Simulation summary

Formula	Space group	Case	Method	Remark	Result
monoclinic Ir1 S4 Sn1	P2/m	-	RPA@r²SCAN	-	ΔH_f -0.50 eV per atom
tetragonal Cl6 Cs2 Na1 Sc1	P4/mmm	P4/mmm order with 67% unlike pairs	r²SCANh	doubtful: it includes the strain energy of another functional's geometry	total-energy difference E − E(ordered Fm-3m) 41.76 meV atom⁻¹
tetragonal Au1 Ba4 Cu1 Sb2	P4/mmm	-	HSE06	-	calculated direct gap E_g,dir 1.017 eV; harmonic mean of the directional hole effective masses 0.160 m_e
orthorhombic In1 S6 Y3	Cmc21	-1.5% uniaxial strain along [100]	PBEsol	doubtful	harmonic mean of the directional hole effective masses 0.594 m_e
orthorhombic Ni5 Si1	Cmmm	spins alternating (100) planes	TASK	-	N(E) within ~0.4 eV of E_F 1.110 states/eV per atom; largest atomic spin magnetic moment 0.075 μ_B
GeH2Cl2	C2/m	-	r²SCANh+SOC	-	calculated direct gap E_g,dir 3.969 eV
Nb2Co3Mo	R-3m	-	PBEsol	without LO-TO splitting	highest-frequency Γ mode without LO–TO splitting 344 cm^-1
monoclinic Ag5 La1 Se4	C2/m	-	HSE12	-	calculated bandgap energy 0.88 eV
orthorhombic ordered ZrS1.5Se0.5	Fmm2	-	rVV10	-	d_max from Se to its first coordination shell 2.398 Å
Gd2PtAl4Si2	I4/mmm	-	MS-B86bl	-	net magnetic moment μ 1.59 μB/atom
monoclinic C2 Mn1 N2 S2	C2/m	spins up-up-down	r²SCAN+D3(BJ)	-	net magnetic moment μ 0.24 μB/atom
orthorhombic Al4 Ca2 Pd1 Pt5	Cmmm	-	rev-vdW-DF2+SOC	doubtful	N(E) within ~0.4 eV of E_F 0.274 states/eV per atom